| crystal | symmetry | case | theory | remark | result |
|---|---|---|---|---|---|
| CuAu-ordered GaInSb₂ | - | Zn_Ga center, 1/8 substitution | GGA-PBE | - | lattice constant a 4.520 Å; cell length c 6.482 Å; mean distance between the dopant and its 4 nearest neighbours 2.684 Å; relative change in volume per atom -0.405 % |
| AlPd₆Zn | P4/mmm, No. 123 | - | GGA-PBEsol | doubtful | electronic density of states near the Fermi level (within about 0.4 eV) 0.772 states/eV per atom |
| AlNbN2Br2 | Pm | sheet, 2 layers | HSE06@PBE | doubtful | VBM depth below vacuum 6.1 eV |
| MgZnO2 | R-3m | (11-20) surface, 4.6 Å film | rigid-ion Morse (force field) | - | surface energy per unit area 2.0 J m-2 |
| HfN | P6₃/mmc, No. 194 | (10-10) facet, t_film = 8.2 Å | GGA-PBEsol | - | electronic density of states near the Fermi level (within about 0.2 eV) 0.333 states/eV per atom |
| Pt₂S₂Se₄Ti | P3m1, No. 156 | neutral Ti_Pt center (next to 3 S and 3 Se), supercell size: 36 atoms | PBE+D3(BJ) | - | average nearest-neighbor outward relaxation at the defect site 0.047 Å; maximum host-atom displacement 0.098 Å |
| AsP | R3m | - | GGA-PBEsol | - | cell volume per atom 18 Å3/atom |
| GaInO₆Sc₂ | R3, No. 146 | - | HSE | - | computed width of the largest electronic gap close to EF 4.883 eV; computed occupied-unoccupied gap 4.883 eV |
| TiGe2O6 | C2 | (001) surface, 17.3 Å film | GGA-PBEsol | - | computed energy band gap 3.7 eV |
| BrClLi₂ | Imma, No. 74 | Se_Br center (site 1 of 2), 1/8 substitution | PET-OMat-S (machine-learned potential) | - | substitution energy 2.3 eV |
| In2AlP3 | Imm2 | (100) surface, 8.1 Å film | GGA-PBEsol | - | VBM depth below vacuum 5.4 eV |
| S₂Se₄SnTaZr | - | nanosheet | r²SCAN | doubtful: it includes the strain energy of another functional's geometry | ΔE_mix vs. isostructural 2D ZrTaSnS₆ and 2D ZrTaSnSe₆ -3.212 meV/atom |
| rutile F₂Zn | P4₂/mnm, No. 136 | (110) facet, t_film = 10.2 Å | PBE0@PBE | - | VBM depth below vacuum 10.5 eV |
| Hg₈S₅Se₃ | P3m1, No. 156 | - | RPBE | - | computed occupied-unoccupied gap 0.000 eV |
| FeB-type SiTi | Pnma, No. 62 | neutral Bᵢ center, supercell size: 32 atoms | GGA-PBE | - | electronic density of states near the Fermi level (within about 0.4 eV) 0.422 states/eV per atom |
| GeRu₂Zn | P4/mmm, No. 123 | - | r²SCAN | - | electronic density of states near the Fermi level (within about 0.4 eV) 0.815 states/eV per atom |
| AgTlTe | Pnma | Cd substituting for Tl, 12.5% Cd | r²SCAN | - | computed width of the largest electronic gap close to EF 0.289 eV; computed occupied-unoccupied gap 0.000 eV |
| InN₃ScY | Imm2, No. 44 | (100) facet, t_film = 10.0 Å | GGA-PBE | - | VBM depth below vacuum 3.8 eV |
| As₂BaZn₂ | - | (101) slab, thickness ≈ 8 Å, indices referred to the ordered cell, Bi substituted for the outermost As | HSE | doubtful: the step to a band edge, which was taken from another method's bands, may not hold here | computed energy band gap 0.0 eV |
| GeSb₄SnTe₈ | P-1, No. 2 | neutral V_Sb center (site 1 of 2), supercell size: 28 atoms | GGA-PBEsol | - | electronic density of states near the Fermi level (within about 0.4 eV) 0.462 states/eV per atom |
| CdFe₄GeO₈ | F-43m, No. 216 | - | LDA | - | electronic density of states near the Fermi level (within about 0.4 eV) 0.811 states/eV per atom; DOS spin polarization near EF -17.52 %; maximum site-projected spin moment 3.590 μB |
| AsCd₂P₃ | C2, No. 5 | neutral Pᵢ center, vs. pure elements, 24 atoms/cell | GGA-PBE | doubtful: it includes the strain energy of another functional's geometry | defect formation energy 2.1 eV |
| HfO₄Si | F-43m, No. 216 | B_Si center, 1/4 substitution | MS2 | - | net spin magnetic moment per cell 1 μB; maximum site-projected spin moment 0.184 μB |
| SSeZr | P3m1, No. 156 | - | LDA | - | cell volume per atom 22 Å3/atom |
| Ge₃SiSn₂ | P3m1, No. 156 | neutral Snᵢ center, supercell size: 24 atoms | LDA | - | electronic density of states near the Fermi level (within about 0.4 eV) 0.172 states/eV per atom |
| Ge₆Si₅Sn | P3m1, No. 156 | As_Ge center (site 1 of 6), 1/24 substitution | GGA-PBE | - | computed occupied-unoccupied gap 0.000 eV |
| MoSeTe | P6₃mc, No. 186 | nanosheet, 2-layer | HSEsol | - | computed energy band gap 1.1 eV |
| Pb₂SSe | P3m1, No. 156 | (11-20) facet, t_film = 4.2 Å | GGA-PBEsol | - | VBM depth below vacuum 4.8 eV |
| As₄GaIn₃ | R3m, No. 160 | (11-20) facet, t_film = 10.8 Å | GGA-PBE | - | CBM depth below vacuum 4.2 eV |
| hexagonal CuS | - | (0001) facet, t_film = 21.6 Å | GGA-PBE | - | electronic density of states near the Fermi level (within about 0.2 eV) 0.250 states/eV per atom |
| TiHfO4 | F-43m | Ga substituting for Hf, 1 in 4 | r²SCANh | doubtful | net spin magnetic moment per cell 1 μB |
| MoO₆W | Amm2, No. 38 | nanosheet, 2-layer | LDA | doubtful | E_vac − EF 9.0 eV |